compound	case	theory	remark	Sb 3d5/2 BE (vs. E<sub>vac</sub> of the adsorbate-free surface, one-point calibration to experiment) [eV]
(101)-oriented α-cristobalite SiO<sub>2</sub> with a single-silanol surface concentration of 4.9 × 10¹⁴ cm⁻²	Sb atom (in C6H18SbSi2Sn; bonded to 2 Si and Sn) of the adsorbed product of the step O-SnCl* + Sb(SiMe3)3 → O-Sn(Sb(SiMe3)2)* + SiMe3Cl (earlier: SnCl2 binds at O-H and loses Cl as HCl), 0.61 nm⁻² coverage	PBEsol ΔSCF on r2SCAN+rVV10 geometries	its lab check passed, but had no case like this; its calibration, in a metal, may not carry over; the product may have lower forms	532.69